When Cs3Rb3ZnHg2Te3 (Imm2) is calculated with r2SCAN+D3(BJ)-ATM (remark: doubtful: it includes the strain energy of another functional's geometry), the mixing energy relative to CsRbHgTe and CsRbZnTe in the F-43m structure is 0.108 meV atom⁻¹.